{"formula": "NbLuO4", "sg": "C2/m, #12", "case": "(001) surface, film thickness 13.5 Å", "xc": "r2SCAN+D3(BJ)-ATM+SOC", "IP [eV]": 7.65}
{"formula": "AlGa7N5As3", "sg": "P1, #1", "case": "P substituting for N (P_N) (site 3 of 5), site fraction 1/10", "xc": "DFT (r2SCAN)", "lattice parameter a [Å]": 3.507, "b lattice parameter [Å]": 6.088, "length of lattice vector c [Å]": 12.19, "average nearest-neighbor distance at the 4-coordinate dopant site [Å]": 2.315, "atomic volume change ΔΩ/Ω0 [%]": 3.792}
{"formula": "Ge2Si", "sg": "P31m, #157", "xc": "DFT (LDA)", "calculated energy separation between the highest filled and lowest empty states [eV]": 0.175}
{"formula": "RuMg3O6", "sg": "R-3, #148", "xc": "HISS", "max. atomic spin moment ms [μB]": 1.899}
{"formula": "MgAgCu2", "sg": "I-4m2", "case": "(100) surface, 7.7 Å film", "xc": "r2SCAN+D4", "vacuum work function [eV]": 4.04}
{"formula": "LuCsTe2", "sg": "P63/mmc, #194", "case": "(11-20) surface, film thickness 8.8 Å", "xc": "DFT (PBEsol)", "surface energy γ [J/m^2]": 0.39}
{"formula": "YSeF", "sg": "P-6m2, #187", "case": "As substituting for Se (As_Se), As doping level: 5.56%", "xc": "DFT (r2SCAN)", "remark": "doubtful: the cells may be in different spin or electronic states, so their differences needn't come from the stated change", "calculated maximum bandgap in the neighbourhood of the Fermi energy [eV]": 1.366}
{"formula": "inverse perovskite SnSr3O", "xc": "r2SCAN+rVV10", "remark": "doubtful: it includes the strain energy of another functional's geometry", "E_f [eV per atom]": -1.76}